Calculated properties

TaN(100) (cubic, clean, distorted), reacted InCl3 (split into Cl2In (on Ta) and Cl (on Ta)), surface coverage 0.65 nm⁻²; r2SCAN on r2SCAN+rVV10 geometries (remark: the thin slab distorts; the surface is metastable, as it has a lower form; other products may be lower); work function with the adsorbate 3.93 eV
bare Mo(110) slab, adsorbed atomic Br, surface coverage 0.89 nm⁻²; r2SCAN on r2SCAN+rVV10 geometries; work function with the adsorbate 4.51 eV
bare W(110) slab, adsorbed product of the step GaMe3 → GaMe2* + Me*, surface coverage 0.88 nm⁻²; r2SCAN on r2SCAN+rVV10 geometries (remark: the product may have lower forms); work function with the adsorbate 4.25 eV
bare CoSi2(111), ending in a Si-Co-Si trilayer, intact adsorbed TiBr4, coverage 0.91 per nm²; r2SCAN on r2SCAN+rVV10 geometries (remark: partly dissociated, with a bond stretched by over 18%; at best metastable, as a reacted form is lower); work function with the adsorbate 5.10 eV